Relaxed structures from a DFT study of interstitial O near the interface of amorphous HfO2 on amorphous Al2O3

They can include metastable forms and reference structures, such as a clean host or a free molecule. Learned potentials proposed many of the starting structures, and made any amorphous part.

A periodic cell (Al52Hf40O159, charge -1, net moment 1 μB), relaxed in r2SCAN:
251
Lattice="11 0 0 0 11 0 0 0 23.3476" pbc="T T T"
Al 7.791 5.671 0.016
Al 3.327 7.144 0.046
O 0.766 4.507 0.187
Hf 1.234 9.482 0.304
Hf 4.699 2.255 0.443
Hf 0.06 6.555 0.359
O 2.455 0.166 0.521
O 9.68 3.046 0.512
O 3.775 5.429 0.541
O 7.072 7.196 0.581
Hf 8.181 1.812 0.807
Hf 8.033 8.863 1.006
Hf 4.538 9.959 1.025
O 1.779 7.595 1.175
O 10.044 8.216 1.218
O 4.445 7.808 1.338
O 8.56 10.894 1.302
O 7.479 4.958 1.624
O 1.009 1.929 1.685
O 6.341 9.8 1.773
Hf 5.345 5.808 1.888
O 4.469 1.104 2.022
O 5.082 3.713 1.955
O 10.155 5.56 2.028
Hf 0.053 3.726 2.187
O 0.94 9.905 2.289
O 7.198 1.699 2.726
O 3.445 9.907 2.711
Hf 2.359 0.704 2.758
O 1.619 4.447 3.053
Hf 2.779 8.004 3.144
O 8.332 8.886 3.09
Hf 10.491 8.748 3.243
O 3.812 6.275 3.327
Hf 7.58 10.797 3.342
Hf 8.471 5.284 3.367
O 6.556 6.421 3.509
O 9.861 10.943 3.506
O 9.537 3.453 3.572
Hf 5.309 2.57 3.665
O 0.971 7.446 3.724
O 3.472 1.85 4.108
O 9.419 7.032 4.178
O 7.08 3.975 4.335
O 1.314 0.794 4.461
O 4.548 4.202 4.583
Hf 2.667 5.018 4.604
O 6.31 9.725 4.619
Hf 7.428 7.905 4.753
O 3.189 8.447 5.045
O 8.54 0.419 5.092
Hf 8.321 2.525 5.101
O 10.734 9.147 5.229
O 6.329 1.726 5.314
Hf 10.706 0.156 5.468
O 1.838 3.445 5.537
Hf 5.78 5.499 5.625
O 7.787 6.005 5.697
O 5.7 7.511 5.845
O 1.484 6.055 5.992
Hf 10.705 7.169 5.99
Hf 4.671 9.293 5.98
O 4.141 0.239 6.066
Hf 2.596 1.582 6.081
O 10.137 5.099 6.087
O 10.288 2.1 6.162
O 8.425 8.629 6.257
O 3.905 5.584 6.681
O 1.394 0.018 6.827
O 4.221 2.794 6.931
O 8.158 3.229 6.915
Hf 0.662 4.127 7.023
Hf 5.595 1.271 7.238
O 1.013 8.181 7.354
O 6.359 5.011 7.521
Hf 8.497 5.168 7.471
O 9.891 10.69 7.461
Hf 7.926 9.937 7.574
O 5.877 10.14 7.634
O 7.669 0.931 7.714
Hf 2.642 6.961 7.686
O 1.586 2.429 7.841
O 9.675 6.958 7.795
O 3.766 8.691 7.858
Hf 9.435 1.831 8.102
Hf 0.648 9.933 8.332
O 10.096 3.85 8.421
Hf 4.714 4.165 8.38
O 1.512 5.36 8.395
O 3.862 0.809 8.665
O 5.882 2.539 8.861
O 4.093 5.976 9.297
O 8.363 9.236 9.341
O 0.013 0.855 9.39
Hf 4.297 9.95 9.427
O 8.406 5.532 9.521
Hf 2.201 1.677 9.617
O 3.189 3.552 9.677
O 2.123 10.349 9.731
Hf 9.436 7.372 9.817
O 2.196 7.339 9.938
O 10.979 8.723 9.914
O 8.875 2.24 10.009
O 5.791 8.491 10.033
Hf 2.169 5.265 10.3
O 5.882 0.023 10.37
Hf 9.585 4.099 10.527
O 0.782 3.811 10.563
Hf 5.543 2.027 10.802
O 5.555 4.058 10.893
Hf 4.554 7.155 10.89
O 10.54 6.089 10.999
Hf 7.25 9.653 11.043
O 3.698 1.51 11.24
O 3.641 8.974 11.237
Hf 10.206 0.874 11.293
Hf 1.52 8.908 11.332
O 8.393 7.907 11.477
O 1.281 1.473 11.606
O 8.277 0.287 11.755
O 3.203 5.981 12.01
O 10.165 2.729 12.135
O 8.253 4.484 12.059
Al 6.513 4.793 12.095
O 6.152 6.54 12.055
O 10.984 10.135 12.099
Al 0.87 3.203 12.234
O 6.471 2.07 12.647
Al 2.74 1.227 12.73
Al 10.744 6.309 12.76
O 1.117 7.478 12.84
Al 7.51 7.376 12.959
O 6.845 9.129 12.988
O 0.64 4.806 13.105
O 2.13 10.467 13.213
Al 8.118 1.341 13.303
O 2.248 2.94 13.363
O 4.241 0.657 13.649
O 9.075 6.377 13.575
Al 2.724 6.629 13.624
O 9.818 0.732 13.691
O 6.589 4.593 13.879
Al 0.339 10.672 13.862
Al 8.378 4.553 13.976
O 3.545 8.203 13.995
Al 5.633 1.562 14.146
O 8.628 2.814 14.293
Al 3.58 10.028 14.254
O 7.019 0.49 14.518
O 4.37 5.861 14.476
Al 1.527 4.103 14.678
O 6.755 7.319 14.729
Al 6.836 9.724 14.661
O 0.876 1.207 14.87
Al 10.221 2.117 14.899
Al 4.9 7.527 15.005
Al 5.373 4.6 15.13
O 1.95 5.851 15.08
O 10.838 9.636 15.214
O 10.839 3.81 15.342
O 5.179 9.506 15.294
O 5.225 2.784 15.388
O 8.236 9.18 15.606
O 8.437 5.198 15.792
O 3.072 10.81 15.78
Al 8.218 7.294 15.863
Al 2.193 1.345 16.033
O 2.406 3.201 15.99
O 9.99 7.074 16.214
O 9.675 1.212 16.323
Al 9.34 10.412 16.343
Al 10.259 5.181 16.439
Al 0.067 8.449 16.505
O 4.299 7.331 16.67
Al 2.296 6.259 16.816
O 5.851 4.883 16.873
Al 4.341 10.29 16.997
Al 5.519 2.372 17.156
O 1.629 7.917 17.164
Al 7.636 4.659 17.319
O 5.322 0.697 17.376
O 7.259 2.842 17.354
O 0.74 5.5 17.361
O 7.365 7.147 17.461
Al 8.535 1.655 17.555
O 10.359 9.69 17.636
O 8.021 10.981 17.585
O 2.489 1.542 17.744
Al 2.542 3.382 17.783
Al 5.617 7.599 17.797
O 9.602 4.373 17.938
O 3.201 5.164 17.903
O 5.519 9.313 18.013
O 2.956 10.058 18.202
O 4.419 3.148 18.402
Al 4.911 4.961 18.454
Al 2.116 8.646 18.704
Al 6.85 10.272 18.656
O 1.174 3.534 18.957
Al 0.167 5.043 19.038
O 9.158 2.043 19.127
O 7.625 5.119 19.058
Al 2.695 0.497 19.249
O 5.322 6.567 19.162
Al 8.026 6.971 19.242
Al 10.7 10.361 19.248
O 7.667 8.874 19.446
O 9.743 6.877 19.517
O 0.866 0.621 19.558
Al 8.827 3.834 19.584
O 0.681 8.972 19.702
O 1.129 6.244 19.983
O 3.07 7.905 19.952
O 6.713 0.424 20.081
Al 1.008 2.295 20.207
O 2.763 1.983 20.285
O 5.357 4.423 20.264
Al 3.985 3.202 20.4
O 9.463 10.773 20.403
Al 8.282 1.265 20.517
Al 0.013 7.537 20.501
O 3.789 10.634 20.536
O 10.267 4.228 20.555
O 7.832 3.023 20.834
Al 2.704 6.298 20.804
Al 5.747 6.08 20.976
O 7.271 6.988 20.951
O 2.991 4.517 21.136
Al 7.269 8.724 21.149
Al 4.001 8.873 21.144
Al 5.297 0.288 21.258
O 5.078 2.23 21.428
O 5.688 9.367 21.502
Al 6.397 3.467 21.644
O 4.346 6.948 21.719
O 0.502 2.424 21.919
O 0.091 8.076 22.215
Al 9.545 10.627 22.163
O 8.492 1.024 22.291
Al 10.401 3.888 22.373
O 6.441 5.073 22.381
O 1.957 6.337 22.447
O 8.416 9.264 22.38
O 9.463 5.54 22.753
O 3.145 8.952 22.776
Al 2.513 4.56 22.92
O 0.106 10.952 22.878
O 5.176 0.36 23.036
O 2.84 2.794 23.243
Al 1.364 1.544 23.291
O 6.637 2.703 23.315

A periodic cell (Al52Hf40O159), relaxed in r2SCAN:
251
Lattice="11 0 0 0 11 0 0 0 23.3476" pbc="T T T"
O 6.498 2.516 0.015
O 0.713 4.548 0.094
Hf 0.077 6.652 0.137
O 7.259 7.704 0.075
O 9.486 3.304 0.476
Hf 5.184 9.371 0.506
Hf 1.712 9.69 0.504
Hf 4.529 2.01 0.575
O 3.67 5.34 0.561
O 2.508 0.547 0.698
Hf 8.209 1.884 0.785
O 1.919 7.63 1.121
Hf 8.412 9.085 1.105
O 4.658 7.488 1.175
O 10.307 8.338 1.203
O 0.394 1.92 1.327
O 7.38 5.377 1.449
O 8.762 0.051 1.496
O 3.602 9.729 1.735
O 6.556 9.782 1.831
O 5.048 3.613 1.918
Hf 5.255 5.607 1.966
O 10.221 5.765 1.994
Hf 0.143 3.864 2.126
O 4.651 1.097 2.316
O 1.311 2.022 2.484
O 1.223 9.793 2.523
O 7.275 1.849 2.704
Hf 3.051 8.107 2.9
Hf 2.747 0.434 3.019
O 1.675 4.668 2.981
Hf 8.476 5.37 3.178
Hf 10.841 8.282 3.227
O 8.617 9.076 3.213
O 3.986 6.438 3.432
Hf 7.537 10.955 3.391
O 9.609 3.614 3.487
O 6.665 6.52 3.514
Hf 5.361 2.641 3.725
O 1.463 7.271 3.807
O 9.485 6.957 4.213
O 3.576 1.889 4.279
O 7.179 4.084 4.284
O 3.471 9.526 4.305
O 9.081 0.641 4.515
O 4.561 4.343 4.512
O 1.49 0.721 4.638
Hf 2.558 5.306 4.602
Hf 7.489 8 4.722
O 6.505 9.887 4.786
Hf 8.476 2.624 5.004
O 10.849 9.175 5.001
O 6.532 1.665 5.208
Hf 10.86 0.137 5.533
O 1.916 3.607 5.568
Hf 5.685 5.678 5.61
O 5.639 7.719 5.669
O 7.679 6.24 5.901
Hf 4.661 9.463 5.947
O 1.24 6.097 6.078
O 4.225 0.403 6.184
Hf 2.65 1.726 6.188
O 10.353 2.168 6.195
O 9.97 5.123 6.168
Hf 10.426 7.216 6.174
O 8.629 8.655 6.225
O 3.755 6.062 6.375
O 8.093 3.203 6.894
O 1.442 0.086 6.994
O 4.366 2.912 7.04
Hf 0.593 4.172 6.998
Hf 5.723 1.35 7.205
O 0.87 8.235 7.363
O 9.911 10.664 7.406
O 6.197 5.053 7.495
Hf 8.343 5.14 7.52
O 7.749 0.855 7.594
Hf 7.93 9.873 7.587
O 5.886 10.162 7.63
Hf 2.504 6.995 7.699
O 3.637 8.79 7.692
O 1.581 2.521 7.875
O 9.527 6.95 7.93
Hf 9.446 1.844 8.091
O 10.038 3.85 8.445
O 1.456 5.367 8.422
Hf 0.612 9.966 8.423
O 3.845 0.854 8.723
Hf 4.881 4.074 8.682
O 6.025 2.404 8.967
O 4.086 5.943 9.275
O 10.97 0.844 9.398
O 8.365 9.276 9.386
Hf 4.231 9.955 9.377
Hf 2.172 1.694 9.641
O 8.31 5.488 9.575
O 3.16 3.554 9.707
O 2.105 10.358 9.784
O 2.243 7.359 9.934
Hf 9.399 7.352 9.915
O 8.847 2.192 10
O 5.739 8.471 9.962
O 10.969 8.679 9.973
Hf 2.145 5.242 10.301
O 5.788 10.953 10.414
Hf 9.544 4.065 10.529
O 0.763 3.785 10.571
O 5.56 4.006 10.812
Hf 5.547 1.901 10.893
Hf 4.485 7.175 10.864
O 10.499 6.047 11.025
Hf 7.184 9.617 11.064
Hf 10.134 0.861 11.309
O 3.664 1.544 11.285
O 3.628 8.996 11.251
Hf 1.501 8.919 11.399
O 8.323 7.891 11.515
O 1.232 1.446 11.611
O 8.181 0.282 11.765
O 8.194 4.425 12.048
O 3.178 5.958 12.012
O 6.093 6.521 12.021
O 10.117 2.712 12.131
Al 6.469 4.78 12.054
O 10.928 10.123 12.108
Al 0.826 3.175 12.241
Al 2.689 1.204 12.747
O 6.404 2.06 12.713
Al 10.711 6.27 12.789
O 1.084 7.447 12.846
Al 7.434 7.336 12.987
O 6.768 9.099 13.002
O 0.597 4.768 13.113
O 2.075 10.433 13.206
Al 8.055 1.319 13.336
O 2.186 2.893 13.385
O 9.022 6.325 13.557
Al 2.713 6.592 13.642
O 4.184 0.625 13.675
O 9.762 0.721 13.682
O 6.528 4.602 13.84
Al 0.277 10.655 13.871
Al 8.316 4.524 13.957
O 3.502 8.185 14.017
Al 5.564 1.527 14.216
O 8.563 2.791 14.306
Al 3.517 9.997 14.27
O 6.969 0.463 14.542
O 4.322 5.874 14.515
Al 1.468 4.049 14.684
O 6.712 7.288 14.745
Al 6.789 9.702 14.674
O 0.801 1.158 14.913
Al 10.148 2.077 14.931
Al 4.863 7.532 15.048
Al 5.346 4.612 15.123
O 1.901 5.795 15.069
O 10.77 9.588 15.18
O 10.774 3.761 15.332
O 5.146 9.485 15.322
O 5.162 2.82 15.363
O 8.18 9.149 15.614
O 8.357 5.172 15.781
O 2.995 10.735 15.793
Al 8.169 7.262 15.888
Al 2.15 1.287 16.049
O 2.343 3.155 15.999
O 9.949 7.022 16.164
O 9.545 1.152 16.33
Al 10.171 5.123 16.412
Al 0.028 8.394 16.449
Al 9.276 10.355 16.364
O 4.345 7.389 16.728
Al 2.171 6.173 16.808
O 5.824 4.853 16.875
Al 4.362 10.241 16.988
Al 5.435 2.387 17.124
O 1.596 7.857 17.098
O 5.212 0.727 17.197
Al 7.612 4.561 17.312
O 0.65 5.419 17.334
O 7.183 2.772 17.36
O 7.373 7.194 17.514
Al 8.432 1.567 17.607
O 10.334 9.62 17.6
O 8.01 10.866 17.722
O 2.444 1.507 17.756
Al 2.482 3.352 17.781
O 9.498 4.285 17.891
O 3.156 5.162 17.893
Al 5.642 7.632 17.852
O 5.582 9.35 18.134
O 2.977 10.007 18.191
O 4.34 3.133 18.395
Al 4.879 4.953 18.441
Al 2.129 8.582 18.623
O 1.103 3.497 18.948
Al 6.992 10.087 18.903
Al 0.051 5.008 19.012
O 7.553 5.057 19.045
Al 2.702 0.445 19.225
O 9.073 2.027 19.157
O 5.374 6.544 19.187
Al 10.719 10.304 19.184
O 9.743 6.733 19.331
Al 8.001 6.877 19.284
O 0.875 0.552 19.533
Al 8.724 3.785 19.603
O 0.691 8.903 19.608
O 7.68 8.697 19.753
O 1.114 6.187 19.887
O 3.095 7.834 19.858
O 6.758 0.336 20.223
Al 0.979 2.235 20.162
O 5.314 4.359 20.245
O 2.73 1.907 20.306
Al 10.964 7.462 20.326
O 9.508 10.764 20.339
Al 3.944 3.158 20.374
O 10.151 4.27 20.526
O 3.894 10.556 20.484
Al 8.311 1.242 20.596
Al 2.672 6.245 20.711
O 7.762 2.989 20.914
Al 5.723 5.967 20.952
Al 4.049 8.788 21.032
O 2.934 4.474 21.085
O 7.365 6.74 21.083
Al 5.275 0.348 21.266
O 5.015 2.17 21.414
Al 7.396 8.482 21.557
O 4.326 6.848 21.654
O 5.722 9.165 21.712
O 0.403 2.447 21.839
Al 6.319 3.388 21.759
O 10.851 7.931 21.995
Al 9.826 10.668 22.065
O 8.779 1.08 22.327
Al 10.292 3.961 22.329
O 6.3 5.02 22.448
O 1.939 6.352 22.362
O 8.595 9.487 22.454
O 9.426 5.645 22.708
O 3.234 8.879 22.651
O 0.437 10.866 22.752
Al 2.465 4.53 22.861
O 5.142 0.237 23.044
Al 1.342 1.594 23.143
Al 7.7 5.95 23.076
O 2.772 2.809 23.219
Al 3.344 7.025 23.3

A periodic cell (Al52Hf40O159), relaxed in r2SCAN:
251
Lattice="11 0 0 0 11 0 0 0 23.3476" pbc="T T T"
Al 7.752 5.698 0.017
Al 3.265 7.131 0.032
O 0.737 4.507 0.194
Hf 1.163 9.466 0.329
Hf 4.695 2.269 0.432
Hf 0.012 6.544 0.371
O 2.427 0.138 0.537
O 9.682 3.048 0.522
O 3.722 5.433 0.539
O 7.065 7.227 0.628
Hf 8.155 1.83 0.786
Hf 4.422 9.938 0.929
Hf 8.007 8.919 1.041
O 1.722 7.575 1.203
O 4.424 7.815 1.261
O 9.99 8.236 1.265
O 8.471 10.946 1.383
O 7.45 4.975 1.628
O 1.017 1.917 1.718
O 6.234 9.793 1.73
O 5.037 3.756 1.932
Hf 5.296 5.877 1.867
O 4.456 1.114 2.025
O 10.131 5.563 2.044
Hf 0.023 3.716 2.167
O 0.936 9.85 2.346
O 7.057 1.798 2.577
O 3.438 9.906 2.688
Hf 2.421 0.74 2.775
O 1.597 4.442 3.028
Hf 2.659 8.063 3.171
O 8.259 9.106 3.164
O 3.716 6.353 3.28
Hf 10.397 8.813 3.27
Hf 7.092 10.865 3.281
Hf 8.431 5.307 3.358
O 6.505 6.427 3.511
O 10.051 0.112 3.603
Hf 5.336 2.681 3.622
O 9.505 3.459 3.556
O 0.867 7.462 3.845
O 3.518 1.939 4.109
O 9.32 7.101 4.105
O 8.841 0.373 4.437
O 7.061 3.94 4.375
O 1.479 0.717 4.531
O 4.566 4.315 4.545
Hf 2.667 5.011 4.54
O 6.111 9.668 4.578
Hf 7.38 7.933 4.72
O 6.505 1.433 5.049
Hf 8.36 2.49 5.033
O 3.123 8.493 5.064
O 10.646 9.156 5.27
O 1.864 3.448 5.531
Hf 10.875 0.126 5.564
Hf 5.795 5.505 5.694
O 7.802 6.021 5.667
Hf 10.85 7.177 5.934
O 5.668 7.497 5.873
O 4.201 0.246 6.036
O 1.606 6.048 6.011
Hf 4.616 9.267 6.02
Hf 2.691 1.62 6.104
O 10.255 2.013 6.081
O 10.235 5.151 6.066
O 8.263 8.757 6.227
O 8.202 3.252 6.832
O 3.979 5.532 6.811
O 1.475 0.018 6.898
O 4.389 2.804 6.856
Hf 0.753 4.177 7.046
Hf 5.655 1.236 7.189
O 7.751 0.909 7.436
Hf 8.57 5.202 7.425
O 1.077 8.165 7.351
O 9.932 10.658 7.485
O 6.452 5.024 7.572
O 9.668 7.042 7.743
Hf 7.939 9.921 7.666
O 5.893 10.155 7.679
O 1.64 2.455 7.818
Hf 2.72 6.934 7.752
O 3.785 8.69 7.907
Hf 9.468 1.838 8.053
O 10.149 3.829 8.364
O 1.51 5.407 8.449
Hf 0.686 9.894 8.383
Hf 4.835 4.156 8.451
O 3.883 0.817 8.623
O 5.963 2.444 8.838
O 4.144 5.954 9.346
O 0.052 0.868 9.372
O 8.459 9.259 9.427
O 8.483 5.524 9.478
Hf 4.328 9.977 9.45
Hf 2.217 1.675 9.614
O 3.233 3.542 9.648
Hf 9.48 7.355 9.813
O 2.157 10.358 9.753
O 8.871 2.221 9.939
O 0.052 8.68 9.94
O 2.299 7.338 9.994
O 5.819 8.49 10.04
Hf 2.224 5.236 10.337
O 5.934 0.008 10.37
O 0.835 3.765 10.545
Hf 9.613 4.076 10.499
Hf 5.588 1.987 10.791
O 5.636 4.039 10.777
Hf 4.556 7.184 10.915
O 10.58 6.05 10.986
Hf 7.284 9.619 11.078
O 3.725 1.492 11.216
Hf 10.223 0.844 11.274
O 3.684 9.019 11.275
Hf 1.566 8.912 11.389
O 8.418 7.857 11.479
O 1.302 1.441 11.602
O 8.289 0.288 11.749
O 8.273 4.459 12.015
Al 6.534 4.772 12.046
O 3.24 5.941 12.034
O 6.165 6.519 12.043
O 10.176 2.704 12.084
O 10.995 10.121 12.103
Al 0.886 3.167 12.226
O 6.478 2.076 12.637
Al 2.765 1.205 12.717
Al 10.768 6.274 12.75
O 1.139 7.449 12.839
Al 7.531 7.333 12.967
O 6.886 9.096 13.007
O 0.66 4.769 13.091
O 2.139 10.444 13.214
Al 8.137 1.34 13.294
O 2.265 2.908 13.358
O 4.263 0.635 13.629
O 9.099 6.326 13.558
Al 2.757 6.599 13.642
O 9.834 0.735 13.679
O 6.597 4.577 13.839
Al 0.341 10.669 13.871
Al 8.387 4.545 13.962
O 3.562 8.187 13.986
Al 5.642 1.555 14.14
O 8.646 2.811 14.271
Al 3.6 10.012 14.252
O 7.032 0.487 14.501
O 4.383 5.852 14.482
Al 1.534 4.082 14.676
O 6.77 7.284 14.733
Al 6.847 9.724 14.666
O 0.876 1.196 14.88
Al 10.226 2.109 14.908
Al 4.915 7.518 15.011
Al 5.398 4.592 15.117
O 1.955 5.83 15.079
O 10.828 9.629 15.212
O 10.843 3.801 15.342
O 5.191 9.493 15.286
O 5.238 2.778 15.377
O 8.228 9.174 15.626
O 8.429 5.182 15.793
O 3.086 10.811 15.769
Al 8.205 7.294 15.891
Al 2.197 1.339 16.034
O 2.414 3.19 15.988
O 9.977 7.066 16.213
O 9.66 1.206 16.323
Al 10.251 5.173 16.436
Al 9.331 10.407 16.357
Al 0.056 8.44 16.499
O 4.294 7.327 16.668
Al 2.289 6.252 16.816
O 5.846 4.875 16.87
Al 4.327 10.296 17.007
Al 5.514 2.376 17.155
O 1.616 7.908 17.156
Al 7.628 4.657 17.325
O 5.32 0.698 17.376
O 7.255 2.84 17.358
O 0.733 5.49 17.356
O 7.347 7.154 17.476
Al 8.527 1.651 17.562
O 10.355 9.679 17.638
O 8.017 10.976 17.603
O 2.481 1.536 17.745
Al 2.537 3.377 17.782
Al 5.599 7.606 17.805
O 9.596 4.38 17.948
O 3.19 5.163 17.912
O 5.494 9.319 18.019
O 2.928 10.057 18.196
O 4.41 3.147 18.404
Al 4.903 4.964 18.452
Al 2.088 8.644 18.697
Al 6.826 10.277 18.661
O 1.167 3.526 18.957
Al 0.161 5.027 19.03
O 9.143 2.046 19.135
O 7.608 5.121 19.064
Al 2.669 0.494 19.248
O 5.314 6.571 19.168
Al 10.683 10.354 19.248
Al 7.987 6.979 19.267
O 9.698 6.909 19.549
O 7.612 8.877 19.475
O 0.842 0.621 19.561
Al 8.813 3.839 19.589
O 0.667 8.972 19.719
O 3.046 7.891 19.932
O 1.089 6.246 19.979
O 6.685 0.424 20.09
Al 0.99 2.292 20.214
O 2.744 1.976 20.288
O 5.33 4.433 20.27
Al 3.959 3.204 20.394
O 9.438 10.764 20.397
Al 8.254 1.271 20.515
Al 10.982 7.543 20.516
O 3.761 10.626 20.531
O 10.257 4.222 20.561
O 7.809 3.033 20.835
Al 2.665 6.291 20.795
Al 5.707 6.092 20.984
O 7.237 6.995 20.986
O 2.957 4.512 21.138
Al 3.959 8.864 21.13
Al 7.224 8.732 21.18
Al 5.261 0.299 21.251
O 5.053 2.238 21.424
O 5.635 9.363 21.544
Al 6.369 3.49 21.63
O 4.294 6.949 21.716
O 0.488 2.414 21.932
Al 9.524 10.629 22.146
O 0.041 8.09 22.244
O 8.474 1.025 22.285
Al 10.38 3.882 22.37
O 6.393 5.094 22.398
O 1.9 6.335 22.439
O 8.372 9.293 22.415
O 9.428 5.538 22.763
O 3.054 8.941 22.755
Al 2.479 4.551 22.918
O 0.056 10.955 22.924
O 5.136 0.374 23.028
Al 1.349 1.539 23.31
O 6.614 2.728 23.286
O 2.82 2.784 23.254
